Calculated properties

GGA-PBEsol run on GB diffusion of S in the Σ5 (310)[001] symmetric tilt GB of fcc Cu (remark: the same calculation in r2SCAN missed its lab check) finished: activation energy for migration of the S–vacancy pair on Cu sites along [001] = 0.62 eV, activation energy for migration of the S–vacancy pair on Cu sites along [13̄0] = 0.83 eV, S interstitial/interstitialcy migration energy, [001] direction = 0.39 eV, S interstitial/interstitialcy migration energy, [13̄0] direction = 1.00 eV